Simulation summary

MoSi₂ [I4/mmm, tetragonal] (C11b, (110) biaxial tension, in-plane ε1 = ε2, out-of-plane σ3 = 0) was studied in r2SCAN (remark: past the first instability in r2SCAN), where its volume change (at 10% biaxial strain) equals 17.4 %, its volume change (at 12% biaxial strain) equals 21.0 %, its volume change (at 14% biaxial strain) equals 24.5 %, its volume change (at 16% biaxial strain) equals 27.8 % and its volume change (at 18% biaxial strain) equals 30.8 %.
Within r2SCAN, AlNi [Pm3̄m, cubic] (stretched along [100], otherwise unconstrained) is found to have a volume change (at 30% tensile strain) of 6.3 %, a volume change (at 32.5% tensile strain) of 7.5 %, a volume change (at 35% tensile strain) of 8.9 % and a volume change (at 37.5% tensile strain) of 10.3 %.
InP [F-43m] (under a constant hydrostatic tension of 2 GPa, in shear on (111) along [11-2], other stresses relaxed, stress and strain counted from the hydrostatic state) was studied in r2SCAN, where its volume change (at 21% shear strain) equals -1.4 %, its volume change (at 24.5% shear strain) equals -1.9 %, its volume change (at 28% shear strain) equals -2.5 %, its volume change (at 31.5% shear strain) equals -3.2 %, its volume change (at 35% shear strain) equals -4.0 % and its volume change (at 38.5% shear strain) equals -4.9 %.
Mo [Im3̄m, cubic] (uniaxial deformation normal to the (110) planes, Poisson effect suppressed) was studied in r2SCAN, where its volume change (at 1.2% tensile strain) equals 1.2 %, its volume change (at 3% tensile strain) equals 3.0 %, its volume change (at 6% tensile strain) equals 6.0 %, its volume change (at 9% tensile strain) equals 9.0 %, its volume change (at 12% tensile strain) equals 12.0 % and its volume change (at 15% tensile strain) equals 15.0 %.
TaN [P6̄m2, hexagonal] (WC structure, sheared on the (112̄2) plane in the [112̄3̄] direction, all other stresses zero) was studied in r2SCAN, where its volume change (at 1.4% shear strain) equals 0.1 %, its volume change (at 3.5% shear strain) equals 0.2 %, its volume change (at 7% shear strain) equals 0.6 %, its volume change (at 10.5% shear strain) equals 1.0 %, its volume change (at 14% shear strain) equals 1.5 % and its volume change (at 17.5% shear strain) equals 2.1 %.
Al₂Au [Fm3̄m, cubic] (CaF2 prototype, tensile axis ∥ [110], all other σij = 0) was studied in r2SCAN, where its volume change (at 1% tensile strain) equals 0.3 %, its volume change (at 2.5% tensile strain) equals 1.0 %, its volume change (at 5% tensile strain) equals 2.2 %, its volume change (at 7.5% tensile strain) equals 3.6 %, its volume change (at 10% tensile strain) equals 5.2 % and its volume change (at 12.5% tensile strain) equals 6.8 %.
LiNbO3 [R3c] (LiNbO3-type structure, in hydrostatic tension) was studied in r2SCAN, where its volume change (at 0.8% mean linear strain) equals 2.4 %, its volume change (at 2% mean linear strain) equals 6.1 % and its volume change (at 4% mean linear strain) equals 12.5 %.
TiSrO₃ [Pm3̄m, cubic] (cubic perovskite, (110)[001] shear, remaining stress components relaxed) was studied in r2SCAN (remark: in r2SCAN the structure is unstable, or nearly so, even before it's strained), where its volume change (at 21% shear strain) equals 1.1 %, its volume change (at 24.5% shear strain) equals 1.6 %, its volume change (at 28% shear strain) equals 2.3 %, its volume change (at 31.5% shear strain) equals 3.3 %, its volume change (at 35% shear strain) equals 4.4 % and its volume change (at 38.5% shear strain) equals 6.0 %.
Within r2SCAN, an ordered alloy with Sc on 1 of 2 Al sites in AlN [P63mc] (wurtzite structure, neutral AlScN2 cell of symmetry P3m1, Sc fills whole (0001) planes, in tension along [0001], other stresses relaxed) is found to have a volume change (at 1% tensile strain) of 0.4 %, a volume change (at 2.5% tensile strain) of 0.9 %, a volume change (at 5% tensile strain) of 2.0 %, a volume change (at 7.5% tensile strain) of 3.2 %, a volume change (at 10% tensile strain) of 4.5 % and a volume change (at 12.5% tensile strain) of 6.1 %.
Within r2SCAN, Ir [Fm3̄m, cubic] (constant hydrostatic P = −2 GPa, (111)[112̄] shear, other σij relaxed, stress and strain referenced to the state under P alone) (remark: past the first instability in r2SCAN) is found to have a volume change (at 12.2% shear strain) of 0.8 %, a volume change (at 14% shear strain) of 1.0 %, a volume change (at 15% shear strain) of 1.2 % and a volume change (at 17.5% shear strain) of 1.5 %.
Si3N4 [P63/m] (β-Si3N4-type structure, in shear on (11-20) along [0001], other stresses relaxed) was studied in r2SCAN, where its volume change (at 1.4% shear strain) equals 0.0 %, its volume change (at 3.5% shear strain) equals 0.0 %, its volume change (at 7% shear strain) equals -0.2 %, its volume change (at 10.5% shear strain) equals -0.3 %, its volume change (at 14% shear strain) equals -0.6 % and its volume change (at 17.5% shear strain) equals -1.0 %.
C [Fd3̄m, cubic] (stretched along [111], otherwise unconstrained) was studied in r2SCAN, where its volume change (at 1% tensile strain) equals 0.9 %, its volume change (at 2.5% tensile strain) equals 2.3 %, its volume change (at 5% tensile strain) equals 4.6 %, its volume change (at 7.5% tensile strain) equals 6.9 %, its volume change (at 10% tensile strain) equals 9.2 % and its volume change (at 12.5% tensile strain) equals 11.4 %.
Within r2SCAN, TiN [Fm3̄m, cubic] (uniaxial tension along [100] superimposed on a constant hydrostatic pressure of 4 GPa, other stress components relaxed, stress and strain relative to the hydrostatic state) (remark: past the first instability in r2SCAN) is found to have a volume change (at 10% tensile strain) of 6.9 %, a volume change (at 12.5% tensile strain) of 8.5 %, a volume change (at 15% tensile strain) of 10.2 %, a volume change (at 17.5% tensile strain) of 11.9 % and a volume change (at 20% tensile strain) of 13.6 %.
Within r2SCAN, RuAl [Pm-3m] (in compression along [100], other stresses relaxed) is found to have a volume change (at 12% compressive strain) of -4.6 %, a volume change (at 14% compressive strain) of -5.2 % and a volume change (at 16% compressive strain) of -5.4 %.
NiSi [Pnma, orthorhombic] (MnP prototype, b < a < c setting, [011] tensile loading, other stresses relaxed to zero) was studied in r2SCAN (remark: the structure may change to another form before the highest stress; past the peak, where the crystal may have given way), where its volume change (at 19.7% tensile strain) equals 6.6 %.
Within r2SCAN, Cu [Fm3̄m, cubic] (under uniaxial compression along [110], all other stress components relaxed) (remark: past the first instability in r2SCAN) is found to have a volume change (at 20% compressive strain) of -9.9 %, a volume change (at 22% compressive strain) of -11.2 %, a volume change (at 24% compressive strain) of -12.3 %, a volume change (at 26% compressive strain) of -13.6 %, a volume change (at 28% compressive strain) of -14.7 % and a volume change (at 30% compressive strain) of -15.9 %.